Computed values

With DFT-PBEsol, we obtain for the (11-20) NiPdCo surface (P3m1) (6.5-Å-thick slab) an electronic density of states near the Fermi level (within about 0.2 eV) of 1.205 states/eV per atom, a spin polarisation near the Fermi level of -66.93 % and a highest spin magnetic moment among all atomic sites of 1.971 Bohr magnetons.

Calculations on TaMnIrAl (F-43m) with DFT-PBE (remark: doubtful) yield an electronic density of states near the Fermi level (within about 0.2 eV) of 0.034 states/eV per atom.

With DFT (LDA), we obtain for the (0001) In3Ni2 surface (P-3m1) (15.8-Å-thick slab) an electronic density of states near the Fermi level (within about 0.2 eV) of 0.372 states/eV per atom.

Calculations on the (101) NiW2 surface (I4/mmm) (8.9-Å-thick slab) with DFT-PBEsol yield an electronic density of states near the Fermi level (within about 0.2 eV) of 0.844 states/eV per atom.